Simulation summary

## pseudomorphic Zn on Ir(111)
RPBE results
remark: the same calculation in r2SCAN+rVV10 missed its lab check on wetting
ΔE per atom for adding monolayer 1 from unstrained bulk metal (< 0 for wetting): -0.74 eV
incremental formation energy per atom of layer 2 vs. unstrained bulk metal: -0.09 eV
incremental formation energy per atom of layer 3 vs. unstrained bulk metal: -0.02 eV
Δγ for the first monolayer, bulk-metal reference: -1.81 J/m²
binding energy per atom of the first monolayer relative to free atoms (positive = bound): 1.48 eV
burial energy per atom of the first monolayer, below the substrate's top layer: 0.35 eV

## bare Ru(0001), reaction RuCp2 → C10H9Ru* + H* (by C-H scission; RuCp2 = bis(cyclopentadienyl)ruthenium) at a full inhibitor layer of pyridine (bound by pyridine → pyridine*; 2.5 per nm²), less one molecule per cell,, 1.57 nm² cell
r2SCAN+rVV10 results
remark: not checked against measurements
reaction energy from the separated reactants to the adsorbed products: -1.22 eV

## pristine (110) facet of rutile-type SnO2, O atom (in ClMoO2; bonded to Mo) of the adsorbed product of the step MoO2Cl2 → MoO2Cl* + Cl*, surface coverage 0.78 nm⁻²
HSE06 ΔSCF on r2SCAN+rVV10 geometries results
remark: its lab check passed, but had no case like this; the product may have lower forms; less sure, as electrons probably drifted into a level that the hole pulls down
O 1s binding energy (referenced to the vacuum level of the adsorbate-free surface, calibrated to one measured line): 537.77 eV
O 1s CLS relative to the substrate component: 0.77 eV

## the reaction CHCHCHCHC* → CCHCHCHC* + H* on Ni/Si-terminated NiSi(010) (axes b < a < c)
harmonic transition-state theory on r2SCAN+rVV10//rev-vdW-DF2 results
remark: the same calculation in rev-vdW-DF2 missed its lab check on barriers; the surface itself rearranges
200 °C forward rate constant, log10(k/s⁻¹): 0.1
300 °C forward rate constant, log10(k/s⁻¹): 2.5
400 °C forward rate constant, log10(k/s⁻¹): 4.2
log10(k_rev/s⁻¹) at 300 °C, per site at unit coverages: 8.2

## α-cristobalite SiO2(101) with 4.9 single silanols per nm², reaction O-MoCl3(OH)* + H2O → O-MoCl2(OH)2* + HCl (co-reactant's ligand exchange; following O-H* + MoCl5 → O-MoCl4* + HCl and then O-MoCl4* + H2O → O-MoCl3(OH)* + HCl; the grafted Mo is bonded to one O of the surface), 1.63 nm² cell
r2SCAN+rVV10 results
zero-point vibrational energy (ZPVE) correction to the barrier height, measured from the adsorbed state: -0.11 eV
zero-point vibrational energy (ZPVE) correction to the TS energy, relative to the separated reactants: -0.01 eV
ZPE correction to the adsorption energy of the unreacted adsorbed state: 0.10 eV
zero-point vibrational energy (ZPVE) correction to the reaction energy between separated reactants and separated products: -0.05 eV

## AlHF2(a) → AlF2(a) + H(a) on the Ir(111) facet
optB88-vdW//rev-vdW-DF2 results
remark: the same calculation in rev-vdW-DF2 missed its lab check; no saddle was found on the path
highest energy on the proposed pathway, relative to the vapour-phase reactant: -2.30 eV

## Hf0.5Zr0.5O2 in the polar orthorhombic Pca2_1 structure with La replacing 3.12% and Y replacing 3.12% of the cations, charge-balanced by vacancies on 1.56% of the O sites, fully relaxed, one Hf15Zr15LaYO63 SQS, uniform shift-across (SA) switching path through Pbcm, O passing through the cation planes
r2SCAN+rVV10 results
remark: this method missed its lab check; real films switch at far lower fields
forward-switching intrinsic Ec, from the steepest gradient of the energy–polarization path: 16.1 MV/cm
intrinsic coercive field for backward switching, from the steepest slope of the energy path: 16.6 MV/cm

## hydroxylated m-HfO2(-111) with 2.3 terminal and 2.3 bridging OH groups per nm², band of the antisymmetric deformation of CH3 bonded to Si (6 modes per cell) at the reacting site after the step O-H* + SiMe3(NMe2) → O-SiMe3* + HNMe2, computational cell 1.3 nm² in area
DFT-PBEsol results
remark: such values missed their lab check in r2SCAN+rVV10; the product may have lower forms
intensity-weighted ⟨ν̃_harm⟩: 1381 1/cm

## amorphous ternary oxide containing indium and gallium in a mole ratio of 1 to 5, Ga atom (bonded to 5 O at 1.91 to 2.03 Å), quenched sample no. 1, free of defects
DFT-r2SCAN results
remark: such values missed their lab check; a learned potential made the glass
NQCC C_Q for Ga-71: 9.9 MHz
EFG tensor asymmetry: 0.32

## zinc-blende GaSb [F-43m], Si on Ga's site, charge +1, no free-carrier scattering, 1e20 defects/cm³
HSE06 (partly with r2SCAN force constants) + T-matrix and Boltzmann transport results
remark: the same calculation in r2SCAN missed its lab check on dopants that give free carriers; the defect's scattering is probably a little low
κph at T = 200 K: 52.7 W/m-K
κph at T = 400 K: 25.8 W/m-K
κph at T = 600 K: 16.5 W/m-K

## the product complex of the gas-phase ligand exchange InF3 + Al(CH3)3 → In(CH3)F2 + Al(CH3)2F, singlet
PBE0-D3(BJ)//ωB97X-D3(BJ) results
remark: not checked against measurements
enthalpy relative to the separated reactants at 298 K: -354.6 kJ mol⁻¹

## amorphous HfO2 between TiN(001) electrodes, Ti atom (bonded to 5 N at 1.97 to 2.13 Å; in the electrode's outer plane) in a stack
LAK ΔSCF on r2SCAN geometries results
remark: atoms' shifts narrowly missed their lab check; one small model of the interface; the stack has a lower, rebuilt form
Ti 2p3/2 core-level binding energy referenced to EF and calibrated against one experimental peak: 454.85 eV
XPS binding-energy shift of Ti 2p referenced to the average line in the electrode's interior: -0.20 eV

## beta-Ga2O3 [C2/m], V_O-C_O, charge +1, spin 1/2, on the O site with 3 Ga at a mean 1.91 Å and the O site with 4 Ga at a mean 2.01 Å, about Cs symmetry, nucleus: Ga with 3 O at 1.87 to 1.89 Å and 1 C at 1.94 Å, 1.94 Å from the atom with the most spin
DFT-HSE06 results
remark: this charge is never the stable one; the isotropic part lacks core polarization
A_iso(⁶⁹Ga): -115 MHz
anisotropic part (A∥ − a_iso)/2 of the ⁶⁹Ga hyperfine interaction: 11.0 MHz

## a-InGaZnO4, Ga atom (bonded to 4 O; 3.46 Å from the defect) at an O vacancy (charge 0; the missing O was bonded to 2 In and 1 Zn; nearest metals Zn at 1.7 Å, In at 1.8 Å, In at 2.2 Å, Zn at 2.7 Å and Zn at 3.1 Å)
LAK on r2SCAN geometries results
remark: such values missed their lab check; a learned potential made the glass
NQCC C_Q for Ga-71: 13.5 MHz

## CH3CHCH2(a) → CH3CCH2(a) + H(a) on the Mo(110) facet
rev-vdW-DF2 results
dTS(C-H), breaking bond: 1.65 angstrom
magnitude of the imaginary vibrational wavenumber at the saddle point, slab kept rigid: 838 1/cm
net Bader charge of the adsorbate at the transition state: -0.99 e
ZPE correction to the forward barrier: -0.16 eV

## a shorted capacitor of polar (Pca21) HfO2 (111) between N-ended VN(111) electrodes, 6 cation planes thick, rock-salt VN strained to fit the film, abrupt single-domain model, polarization counted from cubic fluorite
spin-polarized r2SCAN+rVV10 on geometries relaxed without spin results
remark: the same calculation in HSE06 missed its lab check; the electrode is strained by up to 7.3%; an electrode reconstructed; sensitive to the k-mesh; sensitive to spin
electron Schottky barrier height with polarization pointing away from the interface: 1.72 eV
φBn at the interface where P points from the film into the electrode: 1.85 eV
hole Schottky barrier height with polarization pointing away from the interface: 3.24 eV
hole barrier height for polarization directed toward the interface: 3.11 eV

## RuCp2 adsorbed on 4H-SiC(0001), with one OH on each top Si atom, molecular adsorbate, areal density 1.02 nm⁻²
HSE06-D3//r2SCAN+rVV10 results
remark: not checked against measurements; an idealized termination
E_slab+ads − E_slab − E_ads,free: -0.58 eV

## AlH2I* on Al/Sc-terminated Al3Sc(111)
r2SCAN+rVV10//rev-vdW-DF2 results
remark: the same calculation in rev-vdW-DF2 missed its lab check; some starts fell apart, so it may be short-lived
chemisorption or physisorption energy (negative if bound): -2.06 eV
reaction energy of formation from solid aluminum, gaseous HI and gaseous H2: -2.05 eV

## HfF4(100) slab with one more HfF4 unit, ligand transfer F* + TiCl4 → Cl* + TiFCl3, which hands Cl to the added Hf atom (originally bonded to 6 F), periodic surface cell, 1.52 nm² in area
r2SCAN+rVV10 results
Bader charge of the reacting Hf atom at the transition state: 2.82 e
Bader charge of the reacting F atom at the transition state: -0.73 e
Bader charge of the reacting Ti atom at the transition state: 2.16 e
Bader charge of the reacting Cl atom at the transition state: -0.62 e

## an adlayer of EtCp on Co/Si-terminated CoSi(100), 1.56 nm² cell
r2SCAN+rVV10//rev-vdW-DF2 results
remark: not checked against measurements; at best metastable in rev-vdW-DF2; the slab's lower magnetic state isn't used
integral formation energy per adsorbate at 5.1 nm⁻², CH4(g)/H2(g) references: 7.91 eV

## Si1 Zr2 [I4/mcm]
DFT-r2SCAN results
remark: not checked against measurements
total EPC strength λ: 0.218
λtr along the a axis: 0.221
λtr,c: 0.249
logarithmic mean phonon energy, ω_log: 21.5 meV

## amorphous porous organosilicate (SiCOH) with a 2:3 molar ratio of methyl groups to silicon (Si27C18O45H54 structural model), reaction Si-O + NH3 → Si-NH2 + H-O of one molecule with one Si-O bond, scission of one 1.64 Å bond chosen for its low-lying transition state, with 3 O and 1 C around the attacked silicon and 2 Si subtending 131° at the leaving oxygen
PBE0-D3(BJ) on r2SCAN+rVV10 geometries results
remark: barely checked against measurements; the glass is a bond-switching model; probably about 0.2 eV too low, to judge by coupled cluster on molecules
saddle-point energy (isolated molecule + pristine glass taken as zero): 1.01 eV
activation energy Ea from the lowest-energy pre-reaction state at the bond: 1.32 eV

## second intermediate in the aqueous cleavage of the Si-C bond of SiF3-CH2SiH3 (a cluster model of SiC or SiCO) by HF2⁻, 3 further explicit waters, etchant at 1 mol/L, associative path; at this point: adduct
ωB97M-V/SMD//B3LYP-D4 results
Si-C WBO (bond to leaving group): 0.67
IAO charge on the central Si atom: 1.91 e
net atomic charge of the leaving C from IAO population analysis: -1.11 e

## the aqueous cleavage of the Si-H bond of SiHF2-H by HF2⁻, 3 further explicit waters, etchant at 1 mol/L, associative path
LC-ωPBE-D3(BJ)/SMD//B3LYP-D4 results
remark: this method missed its lab check; no saddle was found, so a constrained structure stands in for it; in ωB97M-V/SMD it lies below a neighboring minimum, so is no barrier from that side
relative Gibbs energy of TS1 (Si-F formation, 25 °C, separated reactants taken as zero): 27.0 kJ mol⁻¹

## HfO2 in the polar orthorhombic Pca2_1 structure with La replacing 6.25% and Al replacing 6.25% of the cations, charge-balanced by vacancies on 3.12% of the O sites, fully relaxed, single Hf28La2Al2O62 SQS
DFT-r2SCAN results
remark: not checked against measurements; the polar phase is strongly distorted
bulk modulus K (VRH): 175 GPa
isotropic aggregate shear modulus, (GV + GR)/2: 80 GPa

## indium adatom on free-standing single-layer 1T-HfS2
DFT-HSE06 results
remark: such sites, shapes and spins missed their lab check
net spin magnetic moment (q = +2): 1 μB
shortest In–S interatomic distance at charge +2: 2.62 angstrom
vertical height of In above the outermost atomic layer of the monolayer, charge state +2: 1.66 angstrom
Bader charge of the In atom in charge state +2: 1.08 e
net spin magnetic moment (q = +1): 0.0 μB
shortest In–S interatomic distance at charge +1: 3.00 angstrom

## the reaction CH3NH2* → CH2NH2* + H* on Al-terminated RuAl(100)
rev-vdW-DF2 results
remark: this method missed its lab check
apparent activation barrier, referenced to the gas-phase reactant: 0.36 eV

## AuGa [Pnma], r2SCAN structure, axes b < a < c
r2SCAN+SOC results
Sharvin conductance per unit area through the (001) plane: 0.417 ×10¹⁵ S/m²
Sharvin conductance per unit area through the (100) plane: 0.660 ×10¹⁵ S/m²
Sharvin conductance per unit area through the (010) plane: 0.476 ×10¹⁵ S/m²
Sharvin conductance per unit area through the (110) plane: 0.563 ×10¹⁵ S/m²
Sharvin conductance per unit area through the (101) plane: 0.587 ×10¹⁵ S/m²
Sharvin conductance per unit area through the (011) plane: 0.484 ×10¹⁵ S/m²

## bare C54-TiSi2(001), surface Ti atom (bonded to 7 Si, and to O and C of the adsorbate; 0.1 Å above the adsorbate-free surface's top heavy atom) beside intact adsorbed CoCp(CO)2, coverage 0.64 per nm²
RPBE ΔSCF on r2SCAN+rVV10 geometries results
remark: its lab check passed, but had no case like this; the thin slab distorts; the surface is metastable, as it has a lower form; at best metastable, as a reacted form is lower; a bond of the surface opens
Ti 2p3/2 CLS relative to the substrate component: 0.63 eV

## clean Ge(001)-2×1, strained by −3.0% in its plane, neutral As atom on Ge's site, 1.20 nm² cell
rev-vdW-DF2//r2SCAN+rVV10 results
remark: r2SCAN+rVV10 missed its lab check
segregation energy from the ninth to the sixth atomic layer, negative if favourable: -0.13 eV

## the gas-phase dissociative electron attachment e⁻ + BCl(OH2) → B(OH2) + Cl⁻
CCSD(T)//ωB97X-D3(BJ) results
remark: not checked against measurements
0 K thermochemical threshold energy: 1.64 eV

## H interstitial in amorphous In-Ga-Zn-O (In:Ga:Zn = 5:1:3), mean over 5 sites with 3 In around the hydroxyl's O
DFT-HSE06 results
remark: a learned potential made the glass; not checked against measurements
minimum activation energy for a single proton jump to another O, charge state +1: 0.48 eV